Calculated properties

Li-Mg-Pd-Be compound Li₃MgPd₄Be₁₆ (P4̄3m, no. 215) by r2SCAN -> volume 9.8 Å³ per atom
Mg2AlSbN4 (Pmn21), temperature: 300 by Boltzmann equation in r2SCAN -> mean lattice thermal conductivity in r2SCAN at 300 K 56.3 W/(m K), lattice thermal conductivity in its worst direction at 300 K by the Boltzmann equation in r2SCAN 47.14 W/(m K), ratio of the best direction's lattice thermal conductivity to the worst's at 300 K by the Boltzmann equation in r2SCAN 1.30, mean width of the phonons, as a share of their frequency, at 300 K by the Boltzmann equation in r2SCAN 0.36 %, share of the lattice thermal conductivity that is tunnelling between modes at 300 K by the Boltzmann equation in r2SCAN 0.32 %